First-principles data

r2SCAN gives the (100) surface of Rb2PtAs2 [Cmcm] (9.9 Å film) a surface energy σ of 0.4 J/m^2.